Computed values

La2Si2Te [R-3m]; PET-OMat-S (machine-learned potential); E_f: -1.09 eV per atom
CaAgGa2Si [Imm2]; PET-OMat-S (machine-learned potential); E_f: -0.31 eV per atom
Cu4TiSe4 [I-42m]; PET-OMat-S (machine-learned potential); E_f: -0.48 eV per atom
Ta2NbSi3C6 [P3m1]; r²SCAN; E_f: -0.06 eV per atom
LaZrCo2Ge2 [P-3m1]; optPBE-vdW; E_f: -0.66 eV per atom
HgBe5S3Se3 [P3m1]; r2SCAN+D3(BJ); E_f: -0.86 eV per atom
GaAl2PAs2 [Imm2]; r²SCAN; E_f: -0.60 eV per atom
HfTiMoPd [F-43m]; PET-OMat-S (machine-learned potential); E_f: -0.38 eV per atom